First-principles data

## Au₂Sb₃ (P6₃/mmc, No. 194)
DFT (PBEsol) results
calculated band gap: 0.0 eV

## BiTlF₆ (R3̄, No. 148)
HSE06 hybrid DFT results
calculated band gap: 3.9 eV